According to r2SCAN, LaPd3Al2 in P6/mmm has a bulk modulus of 124 GPa.
At the r2SCAN level, K2ZrO3 (potassium zirconate) in Pnma shows a density of 3.38 g/cm³, an energy above competing phases of -27 meV/atom and a cohesive energy of 5.34 eV/atom. In the lab, it shows a density of 3.3 g/cm³ (single crystal, X-ray density, X-ray diffraction).